First-principles data

Au$_7$Rb$_3$ (space group Cmmm), r2SCAN cell and atomic positions, with b > c > a | HSE06 | average Fermi velocity 8.82 ×10⁵ m/s
[SiF$_3$(OH)$_2$]- (solvent: water), trigonal-bipyramidal geometry, singlet state | ωB97M-V/SMD//B3LYP-D4 with no outer waters | HOMO eigenvalue -11.315 eV | LUMO level (possibly a diffuse orbital) 0.819 eV | continuum-model energy of solvation -257.2 kJ mol⁻¹ | magnitude of the dipole moment with the center of mass as origin 3.74 D
bulk solid In$_2$O$_3$ (space group Ia-3), etch reaction 1/2 In2O3(s) + 3 CH3COOH(g) → In(CH3COO)3(g) + 1.5 H2O(g) | RPBE//r²SCAN+rVV10 (remark: only r2SCAN+rVV10 has a lab check's verdict) | ΔE$_{overall}$ per atom removed -0.43 eV
Si₂Ge≡Si• centre near the interface of SiO$_2$ on Si$_{0.5}$Ge$_{0.5}$(001) pseudomorphically strained to Si, 0.8 Å into the Si0.5Ge0.5 from interface 2, total charge 0, reaction: Si• + H2 → Si-H + H | LC-ωPBE (remark: one path at one site in one model; the released atom ends up bonded, not free; the same calculation in HSE06 missed its lab check) | relative energy of the initial state (zero: separated neutral dangling bond and H$_2$ gas molecule) 0.30 eV | E$_{TS}$ − E(DB⁰) − E(H$_2$, gas) 1.43 eV | ΔE$_{rxn}$ (separated reactants → separated products) 1.01 eV
low-density amorphous structure of InGaZnO$_4$ at 5.24 grams per cubic centimetre, O atom (bonded to 2 In, 1 Ga and 1 Zn; 2.02 Å from the defect) at interstitial H (charge -1; as a hydroxyl; nearest metals Ga at 2.4 Å, Zn at 2.5 Å, Ga at 2.6 Å, Zn at 2.6 Å and Zn at 3.0 Å) | r2SCAN (remark: such values missed their lab check; a learned potential made the glass; metals trap two of the electrons, and in HSE06 such forms are almost never as stable as charge +1; includes a lasting rearrangement of the glass) | oxygen-17 quadrupolar coupling C_Q -3.19 MHz | EFG asymmetry parameter η 0.52
the gas-phase dissociation GaHI2⁻ → GaHI + I⁻ | ωB97M-V//ωB97X-D3(BJ) (remark: not checked against measurements) | 0 K dissociation energy 1.61 eV
an interstitial O2 molecule in amorphous In-Ga-Zn oxide (In:Ga:Zn = 3:1:2), at a site beside a void where it rests at charge 0 as a triplet O2 molecule, with O bonded to no metal, and O bonded to no metal, Fermi level at the conduction band minimum, against O2 gas | HISS (remark: a learned potential made the glass; not checked against measurements, and a related check on crystals missed; without dispersion; one site in one model; includes a lasting rearrangement of the glass) | E^f (q = -1) -0.13 eV | E^f (q = -2) -0.81 eV
the reaction H2* → 2 H* on Si-terminated tetragonal MoSi2(112) precovered with 16.9 F per nm², 1.24 nm² cell | harmonic transition-state theory on rev-vdW-DF2 (remark: this method missed its lab check on clean surfaces' barriers; the surface itself rearranges; the barrier may be too high, as the path starts above the reactants' lowest state; the layer rearranges into a higher form than its reference, and a lower one may exist; may include a further rebuilding of the surface; the saddle is mainly another motion than the bond's breaking) | base-10 logarithm of the forward reaction rate constant in s⁻¹ at 200 °C -2.8 | base-10 logarithm of the forward reaction rate constant in s⁻¹ at 300 °C -0.4 | base-10 logarithm of the forward reaction rate constant in s⁻¹ at 400 °C 1.2 | base-10 logarithm of the per-site reverse rate constant in s⁻¹ at 300 °C and unit coverages 3.0